Computed values

- 4H-SiC, iridium interstitial defect, spin magnetic moments of 1 and 0 μB in charge states +2 and +1, respectively, metastable in charge state +1: DD-r2SCAN (remark: one charge is never the lowest (negative U)) (+1/+2) thermodynamic transition level above the valence band edge 1.76 eV, (+1/+2) thermodynamic transition level below the conduction band edge 1.75 eV
- a-Ta2O5 with an OH site density of 4.7 sites/nm², reaction O-H* + Ru(EtCp)2 → O-Ru(EtCp)* + EtCpH (Ru(EtCp)2 = bis(ethylcyclopentadienyl)ruthenium) at a full inhibitor layer of acetylacetone (enol) (bound by Hacac + OH* → C5H7O2* + H2O; 3.1 per nm²), less one molecule per cell,, 1.27 nm² surface unit cell, gas-phase pressure of 10 Pa: transition-state theory on HSE06-D3(BJ)//r2SCAN+rVV10 (remark: not checked against measurements; a lower path may exist; one patch of a glass that a learned potential made; the slab has a lower form; with estimated vibrations) Arrhenius activation energy of the reaction from the adsorbed state at 250 °C 2.58 eV, log10 of the surface reaction rate constant relative to the adsorbed state, k in s⁻¹, T = 250 °C -12.8, log10 of the reverse rate constant in s⁻¹ at 250 °C 2.0, log10 of the fraction of impinging molecules that react at 250 °C -20.5
- amorphous In-Ga-Zn oxide (In:Ga:Zn = 3:1:1), In atom (bonded to 5 O at 2.09 to 2.22 Å), defect-free, quenched sample 1: DFT-r2SCAN (remark: such values missed their lab check, which had only other elements; a learned potential made the glass) C_Q(¹¹⁵In) 129 MHz, quadrupole asymmetry parameter η 0.68
- amorphous-phase InGaZnO4, Zn atom (bonded to 4 O; 3.05 Å from the defect) at interstitial H (charge +1; as a hydroxyl; nearest metals Ga at 2.4 Å, In at 2.6 Å, Ga at 2.8 Å, Ga at 2.9 Å and Zn at 3.0 Å): HSE06 on r2SCAN geometries (remark: such values missed their lab check; a learned potential made the glass; includes a lasting rearrangement of the glass) C_Q(⁶⁷Zn) 20.6 MHz
- gaseous Au(C2H4)⁻, singlet, in loosely held pieces, anion of: (ethylene)gold: ωB97X-D3(BJ) Hirshfeld charge of the gold atom -0.85 e
- PF2O adsorbed on Pt(111): rev-vdW-DF2 (remark: this method missed its lab check) formation energy ΔEf with respect to gaseous H2O, PH3, HF and H2 -2.63 eV
- gas-phase reaction Hf(NHiPr)(NMe2)3 → Hf(NH2)(NMe2)3 + propene: transition-state theory on ωB97M-V//PBE0-D3(BJ) (remark: not checked against measurements) decadic logarithm of k∞ in s⁻¹ at a temperature of 200 °C -18.9, decadic logarithm of k∞ in s⁻¹ at a temperature of 300 °C -13.3, decadic logarithm of k∞ in s⁻¹ at a temperature of 400 °C -9.3
- cubic NiAl (Pm-3m, No. 221), tin at the nickel position: DFT-r2SCAN (remark: not checked against measurements) dissolution energy of Sn with elemental bulk Sn and Ni as reference states 3.65 eV
- bare Ru(0001), reaction [C2H5O]* + Ru(PhEt)(Et-chd) → [C2H5O]Ru(PhEt)* + Et-chd (Ru(PhEt)(Et-chd) = (1-ethyl-1,4-cyclohexadiene)(ethylbenzene)ruthenium) at a full inhibitor layer of ethanol (bound by EtOH → C2H5O* + ½ H2; 5.7 per nm²), 1.57 nm² cell, gas at 10 Pa: transition-state theory on rev-vdW-DF2//r2SCAN+rVV10 (remark: not checked against measurements; from a constrained structure, not a true saddle; the products lie above the transition state; with estimated vibrations) Arrhenius activation energy of the reaction from the adsorbed state at 250 °C 2.36 eV, log10 of the surface reaction rate constant relative to the adsorbed state, k in s⁻¹, T = 250 °C -7.8, log10 of the fraction of impinging molecules that react at 250 °C -31.0
- amorphous In-Ga-Zn oxide (In:Ga:Zn = 2:2:1), Ga atom (bonded to 4 O at 1.79 to 1.88 Å), defect-free, quenched sample 5: r2SCAN with semicore states (remark: such values missed their lab check; a learned potential made the glass; the sign means little, as η is near 1) ⁷¹Ga quadrupole coupling constant (C_Q) -19.4 MHz
- hexagonal BaIr2In9 (P6/mmm, No. 191), r2SCAN-optimized geometry: LAK resistivity–mean free path product for transport along a, constant-λ approximation 49.2 ×10⁻¹⁶ Ω m², ρλ along the c axis at constant λ 34.0 ×10⁻¹⁶ Ω m², resistivity times electron mean free path (same λ for all states, from the directional mean of the conductivity) 42.8 ×10⁻¹⁶ Ω m²
- polar Pca2₁ ZrO2 containing Y on 6.25% of cation sites together with compensating O-site vacancies on 1.56% of O sites, in-plane cell vectors of the polar phase's (111) plane scaled by +1% biaxial strain, own orientation of lowest energy, one special quasi-random Zr30Y2O63 cell: r2SCAN+rVV10 volume per cation 34.64 Å3, average in-plane stress (positive = tensile, negative = compressive) 3.3 GPa